Simulation summary

Formula & Symmetry & Case & Method & Remark & IP [eV] \\
\hline
KLiZnTe$_2$ & C2/m, monoclinic & (100) face, film thickness 18.0 Å & LDA & - & 4.16 \\
Bi$_2$SSeI$_2$ & - & two-dimensional structure & HISS & doubtful & 6.89 \\
SnPtS$_2$Se$_2$ & - & neutral antisite S on the Se sublattice (next to 1 Pt and 2 Sn) in a sheet, periodic cell with 36 atoms & r²SCAN & doubtful & 5.83 \\
Ta$_3$O$_7$F & Cmmm, orthorhombic & (010) face, film thickness 16.0 Å & EV93 & - & 5.11 \\
Cs$_2$TlSb & Imm2, orthorhombic & (100) face, film thickness 9.2 Å & HLE16 & - & 2.10 \\
Sr2CdO3 & P-3m1 & (10-10) surface, 15.4 Å film & sX-LDA & doubtful: the cells may differ in a second way, such as a distortion that only some of them made, so their differences needn't come from the stated change & 4.40 \\
Pt$_4$S$_3$Se$_3$Te$_2$ & Cm, monoclinic & two-dimensional structure, layer number N = 1 & HISS+SOC & doubtful: this k-mesh is coarse for a metal & 5.45 \\
Rb$_2$LiCrI$_6$ & P$\bar{3}$m1, trigonal & (10$\bar{1}$0) face, film thickness 13.6 Å & HISS & - & 6.22 \\
AgPbSeF & P4/nmm & (100) surface, 8.2 Å film & HSE06 & - & 5.29 \\
lithium cadmium borate (LiCdBO$_3$) & P$\bar{1}$, triclinic & (001) face, film thickness 5.5 Å & r²SCAN & - & 6.16 \\
As2Se3 & C2/m & sheet, 1 layer & r2SCAN+D3(BJ) & - & 5.21 \\
MgCd$_3$Se$_3$Te & P3m1, trigonal & (11$\bar{2}$0) face, film thickness 10.9 Å & HSE06 & - & 5.98 \\
Pb2Bi2S5 & P-3m1 & sheet, 1 layer & LDA & - & 6.34 \\
Li$_2$TaO$_3$ & C2/m, monoclinic & (010) face, film thickness 8.8 Å & LAK & - & 4.16 \\
pyrite-type GeN$_2$ & - & (001) face, film thickness 9.4 Å & HSE06 & - & 5.51 \\
In$_3$AsS$_3$ & Cm, monoclinic & (010) face, film thickness 8.1 Å & PBEsol & - & 5.88 \\
HCdOF & - & (010) film, about 11 Å thick (on the ordered crystal's own axes) & r²SCAN & - & 7.21 \\
Bi$_2$STeI$_2$ & - & two-dimensional structure & vdW-DF-cx & doubtful & 6.24 \\
Si$_3$Ge$_2$Sn & Cm, monoclinic & (010) face, 4.0 Å layer with hydrogen surface passivation & LDA & - & 4.97 \\
TlCdInBr$_6$ & P312, trigonal & (11$\bar{2}$0) face, film thickness 10.5 Å & LDA & - & 7.01 \\
CaHOAt & C2/m, monoclinic & (010) face, film thickness 6.2 Å & PBEsol & - & 5.53 \\
Ag$_2$GeS$_3$ & P2$_1$/c, monoclinic & (001) face, film thickness 11.7 Å & LDA & - & 5.61 \\
SrCaCu$_2$As$_2$ & P$\bar{3}$m1, trigonal & (11$\bar{2}$0) face, film thickness 8.3 Å & AM05 & - & 3.30 \\
Mg$_2$ZnS$_2$Se & Cmc2$_1$, orthorhombic & (110) face, film thickness 18.0 Å & HSE06 & - & 7.02 \\